First-principles data

Compound & Symmetry & Theory & Result & measured \\
\hline
CaIr$_2$P$_2$ & #154 & r2SCAN+rVV10 & density 9.14 g/cm³; energy above competing phases -18 meV/atom; cohesive energy 5.88 eV/atom & - \\
AgCu$_2$AsTe$_4$ & #121 & r²SCAN & density 6.08 g/cm³; energy above competing phases 16 meV/atom; cohesive energy 2.88 eV/atom; states at Fermi level 0.16 per eV per atom & - \\
SrAg2Sn2 & I4/mmm & r2SCAN+rVV10 & density 7.13 g/cm³; energy above competing phases -9 meV/atom; cohesive energy 3.44 eV/atom; states at Fermi level 0.31 per eV per atom & - \\
TiW$_8$ & #139 & r²SCAN & density 17.67 g/cm³; energy above competing phases 0 meV/atom; cohesive energy 7.66 eV/atom; states at Fermi level 0.31 per eV per atom & - \\
Sc$_2$ZnGa$_5$ & #55 & r²SCAN & density 6.30 g/cm³; energy above competing phases -10 meV/atom; cohesive energy 3.48 eV/atom; states at Fermi level 0.30 per eV per atom & - \\
CsZn4As3 & P4/mmm, tetragonal & r2SCAN+rVV10 & density 5.65 g/cm³; energy above competing phases -41 meV/atom; cohesive energy 2.48 eV/atom & - \\
Ce4ZrO10 & R-3m & r2SCAN+rVV10 & density 7.02 g/cm³; energy above competing phases 27 meV/atom; cohesive energy 7.21 eV/atom & - \\
Ba$_3$NbAs$_3$O & #62 & r²SCAN & density 4.81 g/cm³; energy above competing phases -80 meV/atom; cohesive energy 4.69 eV/atom & - \\
NbNi4P2 & P42/mnm & r²SCAN & density 7.99 g/cm³; energy above competing phases -19 meV/atom; cohesive energy 5.21 eV/atom; states at Fermi level 0.64 per eV per atom & - \\
TiW$_3$P$_4$ & #6 & PBEsol & density 10.44 g/cm³; energy above competing phases 36 meV/atom; states at Fermi level 0.56 per eV per atom & - \\
strontium thiogallate & #66 & r²SCAN & density 3.53 g/cm³; energy above competing phases 14 meV/atom; cohesive energy 4.10 eV/atom & - \\
famatinite (Cu$_3$SbS$_4$) & - & r²SCAN & density 4.73 g/cm³; energy above competing phases 15 meV/atom; cohesive energy 3.56 eV/atom; states at Fermi level 0.13 per eV per atom & density 4.687 g/cm³ (famatinite, 299 K, X-ray density) \\
niobium monosulfide & #187 & PBEsol & density 6.84 g/cm³; energy above competing phases 24 meV/atom; states at Fermi level 0.62 per eV per atom & - \\
Tl2Sb3Te6 & R-3m & r2SCAN+rVV10 & density 7.11 g/cm³; energy above competing phases 20 meV/atom; cohesive energy 2.74 eV/atom; states at Fermi level 0.51 per eV per atom & - \\
La2NiOsO6 & R-3 & r²SCAN & density 8.43 g/cm³; energy above competing phases 57 meV/atom; cohesive energy 6.22 eV/atom & - \\
InOF & Fddd & r²SCAN & density 6.57 g/cm³; energy above competing phases -23 meV/atom; cohesive energy 4.34 eV/atom & density 6.6 g/cm³ \\
Sc$_2$CoGeSi & #12 & PBEsol & density 5.18 g/cm³; energy above competing phases 1 meV/atom; states at Fermi level 0.62 per eV per atom & - \\
TaWCo$_6$ & #187 & r²SCAN & density 12.71 g/cm³; energy above competing phases 56 meV/atom; cohesive energy 5.53 eV/atom; states at Fermi level 0.53 per eV per atom & - \\
LaHg$_2$Bi & #123 & PBEsol & density 11.63 g/cm³; energy above competing phases -21 meV/atom; states at Fermi level 0.39 per eV per atom & - \\
double perovskite La$_2$MnTiO$_6$ & - & r2SCAN+U & density 6.19 g/cm³; energy above competing phases -24 meV/atom & - \\
AgReO4 & I41/a & r2SCAN+rVV10 & density 7.36 g/cm³; energy above competing phases -151 meV/atom; cohesive energy 5.19 eV/atom & density 7.05 g/cm³ (298 K) \\
TiTa & P4/nmm & PBEsol & density 11.08 g/cm³; energy above competing phases 73 meV/atom; states at Fermi level 1.84 per eV per atom & - \\
Na$_3$Sn & #139 & r²SCAN & density 2.82 g/cm³; energy above competing phases 36 meV/atom; cohesive energy 1.81 eV/atom; states at Fermi level 0.33 per eV per atom & - \\
Sr$_2$Au$_5$Zn$_5$ & #47 & r²SCAN & density 10.43 g/cm³; energy above competing phases 39 meV/atom; cohesive energy 2.82 eV/atom; states at Fermi level 0.35 per eV per atom & - \\
MgAl2O4 & P21/m & r²SCAN & density 3.57 g/cm³; energy above competing phases 121 meV/atom; cohesive energy 6.03 eV/atom & MgAl2O4 (Fd-3m): density 3.6 g/cm³, cohesive energy 6.101 eV per atom \\
Cu$_2$Nb$_2$O$_7$ & #2 & r2SCAN+U & density 4.90 g/cm³; energy above competing phases 71 meV/atom & - \\
Fe$_4$Ir & #166 & r2SCAN+rVV10 & density 11.14 g/cm³; energy above competing phases 5 meV/atom; cohesive energy 5.59 eV/atom; states at Fermi level 0.36 per eV per atom & - \\
Fe$_6$Ge$_2$Si & #189 & r²SCAN & density 7.72 g/cm³; energy above competing phases 53 meV/atom; cohesive energy 4.57 eV/atom; states at Fermi level 0.33 per eV per atom & - \\
β-tantalum oxynitride & #14 & r²SCAN & density 10.95 g/cm³; energy above competing phases -53 meV/atom; cohesive energy 7.37 eV/atom & - \\
ScIn$_3$S$_6$ & #141 & r²SCAN & density 4.07 g/cm³; energy above competing phases 24 meV/atom; cohesive energy 4.00 eV/atom & - \\
Ra$_2$IrO$_5$ & #62 & r²SCAN & density 9.39 g/cm³; energy above competing phases -18 meV/atom; cohesive energy 5.01 eV/atom & - \\
Cs2Cu2TiSe4 & P42/mcm & r²SCAN & density 5.05 g/cm³; energy above competing phases -54 meV/atom; cohesive energy 3.80 eV/atom & - \\